First-principles data

conversion of adsorbed CH₃C(CH₃)N and adsorbed oxygen into adsorbed CH₃C(CH₂)N and adsorbed OH on Mo(110) by harmonic transition-state theory on r²SCAN+rVV10//rev-vdW-DF2 (remark: the same calculation in rev-vdW-DF2 missed its lab check on barriers) => 200 °C forward rate constant per site at unit coverages, log10(k/s⁻¹) -0.4, 300 °C forward rate constant per site at unit coverages, log10(k/s⁻¹) 1.9, 400 °C forward rate constant per site at unit coverages, log10(k/s⁻¹) 3.5, common logarithm of the rate constant of the back reaction in s⁻¹ per site, at 300 °C and unit coverages 5.8
YF₃ surface with (010) orientation, reaction Y* + 3 F* + Si(CH3)3(OCH3)(g) → Y vacancy + YF2(OCH3)(g) + SiF(CH3)3(g) at a top Y atom (originally bonded to 8 F), 1.66 nm² surface cell by rev-vdW-DF2//r²SCAN+rVV10 (remark: r2SCAN+rVV10 missed its lab check on which materials etch) => energy of the overall reaction per atom removed 5.63 eV
monoanion [MoOF₄(H₂O)]⁻ in water solution, octahedral structure, 2S + 1 = 2 by B3LYP-D4/C-PCM with 12 explicit outer waters => average bond distance r(Mo–F) 1.969 angstrom, Mo–oxo bond length (avg.) 1.672 angstrom, mean Mo–O(aqua) distance 2.266 angstrom, number of hydrogen bonds accepted from the solute by outer-shell water molecules 2, number of hydrogen bonds accepted from outer-sphere water molecules 6
rock-salt tantalum(IV) carbide, vanadium substitutional on Ta by DFT-PBEsol (remark: not checked against measurements) => Ω_rel -3.5 Å^3, solute local moment 0.0 μB, total magnetization change on defect formation 0.0 μB, slope of the defect formation energy versus biaxial strain in the (001) plane (tensile positive) 124 meV/%, strain derivative of the defect formation energy under uniaxial tension along [100] 53 meV/%
stack of monoclinic HfO2(010) between Pt(111) electrodes, interface ID: 2 by DFT-PBEsol (remark: one small model of the interface; the same calculation in HSE06 failed its lab check on electron barriers) => hole Schottky barrier height at the metal/oxide interface 2.19 eV
Ir(111) / Al(111) heterojunction, both fcc, stack given from the bottom up, maximum strain 1.9%, parallel close-packed rows by RPBE (remark: the same calculation in r2SCAN missed its lab check; an idealized interface) => W_a for Al over Ir 4.35 J m-2
molecular O₂ trapped interstitially in an amorphous In/Ga/Zn oxide, In:Ga:Zn = 3:1:1, averaged over void-adjacent sites by DD-PBE0 (remark: a learned potential made the glass; not checked against measurements, and a related check on crystals missed) => E_CBM - E(2−/0) 0.53 eV, E_CBM - E(1−/0) 0.66 eV, E_CBM - E(2−/1−) 0.41 eV
hydroxylated (1̄11) face of monoclinic-phase HfO₂ bearing 2.3 terminal and 2.3 bridging OH groups per square nanometer, O atom (in C2H7OSi; bonded to H and Si, and to Hf of the surface) of the adsorbed product of the step O-SiMe2(NMe2)* + H2O → O-SiMe2(OH)* + HNMe2 (earlier: SiMe2(NMe2)2 binds at O-H and loses NMe2 as HNMe2), adsorption density 0.76 nm⁻² by PBEsol ΔSCF on r²SCAN+rVV10 geometries (remark: not checked against measurements; the product may have lower forms) => ΔE_B(O 1s) relative to O bound to 2 H in H₂O(g) -1.71 eV